At the HSE06 level, cubic SrHfO3 shows a ΔEf of -3.4 eV/atom. As measured, SrHfO3 (monoclinic) has a formation enthalpy of -1827 kJ/mol, or -3.787 eV/atom. At the r2SCAN level, monoclinic Li2CaGeO4 in Pc shows a ΔEf of -2.4 eV/atom. According to r2SCAN, rhombohedral La2Al3I12Br3 in R32 has a calculated density of 2.59 g/cm3, an energy relative to competing phases of 19 meV per atom and an atomization energy per atom of 3.16 eV/atom. According to r²SCAN+rVV10, monoclinic ZrTi2S6 in P21/m has a magnetic moment per atom of 0.0 μB per atom. According to HSE06, phenacite-type Li2MoO4 has a calculated E_gap of 6.0 eV. According to r2SCAN, MnGaGe in P4/nmm has a ΔEf of -0.1 eV/atom. According to r2SCAN, rhombohedral LiNbF6 in R-3 has a calculated density of 3.33 g/cm3, an energy relative to competing phases of -84 meV per atom and an atomization energy per atom of 5.04 eV/atom. According to r2SCAN, orthorhombic VO2 in Imma (NSP calculation) has a calculated density of 4.53 g/cm3, an atomization energy per atom of 5.97 eV/atom and a density of states at the Fermi energy of 0.442 per eV per atom. Experiment gives VO2 (monoclinic, P21/c) a cohesive energy of 5.9241 eV per atom (0 K). Experiment gives VO2 (P21/c) a density of 4.65 g/cm³ (specific gravity). At the r²SCAN+rVV10 level, Ba2AgBS4 in Amm2 shows a volume per atom of 25 Å3/atom. At the r²SCAN+rVV10 level, orthorhombic CsSnBr3 in Pbam shows a volume per atom of 39 Å3/atom. According to r2SCAN, hexagonal NdMg3Pt3In3 in P-6m2 has a volume per atom of 21 Å3/atom. According to r²SCAN+rVV10, orthorhombic Na5AuBi2 in Pmm2 has a ΔEf of -0.4 eV/atom. At the r2SCAN level, ScTi4N5 in I4/m shows a ΔEf of -2.0 eV/atom. According to r²SCAN+U+rVV10, monoclinic Mn2I3Cl in C2 has a ΔEf of -1.0 eV/atom. According to an optimally tuned hybrid (PBE-based, with a spin-orbit correction), rhombohedral SrTiO3 in R-3c has a calculated direct–fundamental bandgap difference (optimally tuned hybrid functional) of 0.00 eV. According to r2SCAN, trigonal Ag3Fe(CN)6 in P-31m has a spin polarisation of the current along its most favourable direction of 0.0 %, a maximum altermagnetic splitting ΔE_max of 0.00 eV and an average altermagnetic spin splitting of 0.000 eV. At the r²SCAN+U level, rhombohedral NiPdO3 in R-3 shows a volume per atom of 10 Å3/atom. According to r²SCAN linear response, Monte Carlo, LaMnSiN3 in Cm (transition: Néel) has an antiferromagnetic ordering temperature T_N from linear-response exchange parameters of 461 K. According to r2SCAN, hexagonal Zr5Pt3C in P63/mcm has a ΔEf of -1.0 eV/atom. At the HSE06 level, monoclinic TlHg3O2F3 in Cm shows a calculated smallest direct gap of 3.17 eV. According to LDA against the same mixture, triclinic Ba3Ge7S17 in P1 (compare: mixture) has a formation energy with respect to competing phases (LDA) of 20 meV per atom. According to r²SCAN+rVV10, Gd4C2Cl5 in Immm has a calculated density of 5.85 g/cm3, an atomization energy per atom of 5.48 eV/atom and a density of states at the Fermi energy of 0.09 per eV per atom. At the HSE06 level, tetragonal Na4GeO4 in I-42m shows a calculated E_gap of 4.6 eV. At the r²SCAN+rVV10 level, GdCu4In in F-43m shows a ΔEf of -0.3 eV/atom. According to r²SCAN+rVV10, BaBi2O4Cl in Cmmm has a ΔEf of -1.7 eV/atom. At the PBE level, tetragonal SrGd2Al2O7 in I4/mmm shows a calculated density of 6.79 g/cm3, an energy relative to competing phases of 29 meV per atom and an atomization energy per atom of 6.33 eV/atom. At the r2SCAN level, tetragonal EuY2S4 in I-42d shows a ΔEf of -2.4 eV/atom. According to r²SCAN+rVV10, trigonal Pb3Te2Se in P-3m1 has a calculated density of 8.18 g/cm3, an energy relative to competing phases of 7 meV per atom and an atomization energy per atom of 3.38 eV/atom. At the r²SCAN+rVV10 level, monoclinic LiCuF4 in P21/c shows a magnetic moment per atom of 0.0 μB per atom. At the DD-r²SCANH with spin-orbit coupling level, cubic Rb2SiCl6 in Fm-3m shows a calculated E_gap of 6.3 eV. According to r2SCAN, Ca5MgPb3 in P3m1 has a calculated density of 4.49 g/cm3 and an atomization energy per atom of 2.90 eV/atom. According to r2SCAN, orthorhombic ScTiBeSi2 in Cmcm has a shear modulus G of 90 GPa and a modulus of elasticity in tension of 217 GPa.